Computed values

- gas-phase DI channel e⁻ + FeOBr2 → 2e⁻ + FeOBr⁺ + Br: B2GP-PLYP-D3(BJ)//ωB97X-D3(BJ) (remark: not checked against measurements; spin-contaminated) thermochemical threshold at 0 K 11.81 eV
- gas-phase dissociative ionization e⁻ + Mg(OH)(OMe) → Mg(OH)⁺ + OCH3 + 2 e⁻: B2GP-PLYP-D3(BJ)//ωB97X-D3(BJ) (remark: not checked against measurements) thermochemical threshold at 0 K 11.51 eV
- gas-phase ion-pair formation e⁻ + Zr(NMe2)2 → Zr(NMe2)⁺ (rearranged) + NMe2⁻ + e⁻: PBE0-D3(BJ)//ωB97X-D3(BJ) (remark: not checked against measurements; a ground state's spin is unsure) thermochemical threshold at 0 K 8.96 eV
- gas-phase dissociative electron attachment e⁻ + acac → CH3CCHC(O)CH3 + O⁻, parent molecule: the neutral radical of the acetylacetonato ligand: CCSD(T)//ωB97X-D3(BJ) (remark: not checked against measurements) thermochemical threshold at 0 K 3.98 eV
- gas-phase dissociative ionization e⁻ + IrCp(CO)(PMe3) → Ir(CO)(PMe3)⁺ + Cp + 2 e⁻: B2GP-PLYP-D3(BJ)//ωB97X-D3(BJ) (remark: not checked against measurements) thermochemical threshold at 0 K 10.94 eV
- the gas-phase dissociative ionization e⁻ + GaCl3(SMe2) → GaCl3 + Me2S⁺ + 2 e⁻: r2SCAN-D4//ωB97X-D3(BJ) (remark: not checked against measurements) thermochemical threshold at 0 K 9.59 eV
- the gas-phase ion-pair formation e⁻ + SnMe3(NH2) → SnMe2(NH2)⁺ + CH3⁻ + e⁻: ωB97M-V//ωB97X-D3(BJ) (remark: not checked against measurements) thermochemical threshold at 0 K 9.00 eV
- the gas-phase ion-pair formation e⁻ + SiF4(PMe3) → SiF3(PMe3)⁺ + F⁻ + e⁻: r2SCAN-D4//ωB97X-D3(BJ) (remark: not checked against measurements) thermochemical threshold at 0 K 8.06 eV